Simulation summary

rev-vdW-DF2//r2SCAN+rVV10 run on amorphous Si3N4 with 4.3 NH2 and 4.3 NH per nm², reaction N-H* + Ta(NtBu)(NMe2)3 → N-Ta(NtBu)(NMe2)2* + HNMe2 (Ta(NtBu)(NMe2)3 = (tert-butylimido)tris(dimethylamido)tantalum), 1.16 nm² cell (remark: not checked against measurements; its edge-sharing tetrahedra may be unusually reactive; one patch of a glass that a learned potential made; the slab has a lower form) finished: reaction energy with the products still adsorbed, referenced to the separated reactants = -1.17 eV, ΔE_rxn (separated reactants → separated products) = -0.69 eV, energy cost of desorbing the volatile by-product = 0.48 eV